Calculated properties

Q: What does DFT (r2SCAN) give for the Al-vacancy pair ($\mathrm{Al_{La}}$–$\mathrm{V_{O}}$) in hexagonal lanthanum(III) oxide (net charge +2, on 6-fold O (O–La distance 2.73 Å) and 4-fold O (O–La distances 2.37 to 2.45 Å) sites) (remark: such values missed their lab check)?
A: The O 1s initial-state CLS (binding-energy scale, perfect-crystal reference) of one atom at a distance of 4.8 Å from the defect centre is 0.43 eV, the O 1s initial-state CLS (binding-energy scale, perfect-crystal reference) of one atom at a distance of 5.0 Å from the defect centre is 0.26 eV and the O 1s initial-state CLS (binding-energy scale, perfect-crystal reference) of one atom at a distance of 5.2 Å from the defect centre is 0.40 eV.

Task: estimate the DFT (r2SCAN) result for the Al-Hf pair ($\mathrm{Al_{Y}}$–$\mathrm{Hf_{Y}}$) in cubic yttrium(III) oxide (defect charge -1, 6-fold Y site (Y–O 2.25–2.33 Å) and 6-fold Y site (Y–O 2.28 Å)) (remark: such values missed their lab check).
Answer: initial-state O 1s core-level binding energy shift relative to the pristine crystal, averaged over 2 atoms at 3.3 Å from the defect center (higher value of 2 inequivalent site types at that distance) 0.01 eV, O 1s initial-state CLS (binding-energy scale, perfect-crystal reference) of one atom at a distance of 4.4 Å from the defect centre -0.14 eV, initial-state ΔE$_{B}$(O 1s), defective minus perfect crystal, for a single atom 4.5 Å from the defect centre (lower signed value of 2 site types there) -0.41 eV, O 1s BE shift vs. defect-free bulk in the initial-state approximation (single atom 4.5 Å from the defect centre, higher-valued of 2 environments at this distance) -0.01 eV and O 1s initial-state CLS (binding-energy scale, perfect-crystal reference) of one atom at a distance of 4.8 Å from the defect centre -0.43 eV

Q: What does DFT (r2SCAN) give for Zr on Hf's site next to interstitial Cu in monoclinic HfO2 (P21/c) (charge +1) (remark: such values missed their lab check)?
A: The O 1s initial-state CLS (binding-energy scale, perfect-crystal reference) of one atom at a distance of 3.0 Å from the defect centre is 0.34 eV, the O 1s initial-state CLS (binding-energy scale, perfect-crystal reference) of one atom at a distance of 3.1 Å from the defect centre is 0.28 eV, the O 1s initial-state CLS (binding-energy scale, perfect-crystal reference) of one atom at a distance of 3.2 Å from the defect centre is 0.27 eV, the O 1s initial-state CLS (binding-energy scale, perfect-crystal reference) of one atom at a distance of 3.6 Å from the defect centre is 0.15 eV and the O 1s initial-state CLS (binding-energy scale, perfect-crystal reference) of one atom at a distance of 3.8 Å from the defect centre is 0.31 eV.

Q: What does DFT (r2SCAN) give for C on O's site next to La on Hf's site in HfZrO4 (Pc) (polar orthorhombic phase, Hf and Zr in alternate (001) planes, charge -1, on the O site with 2 Hf at 2.12 to 2.24 Å and 2 Zr at 2.15 to 2.26 Å) (remark: such values missed their lab check)?
A: The O 1s initial-state CLS (binding-energy scale, perfect-crystal reference) of one atom at a distance of 3.1 Å from the defect centre is -0.24 eV, the initial-state ΔE$_{B}$(O 1s), defective minus perfect crystal, for a single atom 3.2 Å from the defect centre (lower signed value of 2 site types there) is -0.44 eV, the O 1s BE shift vs. defect-free bulk in the initial-state approximation (single atom 3.2 Å from the defect centre, higher-valued of 2 environments at this distance) is -0.38 eV, the O 1s initial-state CLS (binding-energy scale, perfect-crystal reference) of one atom at a distance of 3.3 Å from the defect centre is -0.17 eV and the O 1s initial-state CLS (binding-energy scale, perfect-crystal reference) of one atom at a distance of 3.7 Å from the defect centre is -0.33 eV.

Q: What does DFT (r2SCAN) give for the Ga-Sr pair ($\mathrm{Ga_{Zr}}$–$\mathrm{Sr_{Zr}}$) in m-zirconium oxide (in the q = -3 charge state) (remark: such values missed their lab check)?
A: The initial-state ΔE$_{B}$(O 1s), defective minus perfect crystal, for a single atom 3.3 Å from the defect centre (lower signed value of 2 site types there) is -1.03 eV, the O 1s BE shift vs. defect-free bulk in the initial-state approximation (single atom 3.3 Å from the defect centre, higher-valued of 2 environments at this distance) is -0.95 eV, the O 1s initial-state CLS (binding-energy scale, perfect-crystal reference) of one atom at a distance of 3.4 Å from the defect centre is -1.29 eV, the O 1s initial-state CLS (binding-energy scale, perfect-crystal reference) of one atom at a distance of 3.5 Å from the defect centre is -0.52 eV, the O 1s initial-state CLS (binding-energy scale, perfect-crystal reference) of one atom at a distance of 3.9 Å from the defect centre is -0.34 eV and the O 1s initial-state CLS (binding-energy scale, perfect-crystal reference) of one atom at a distance of 4.0 Å from the defect centre is -0.82 eV.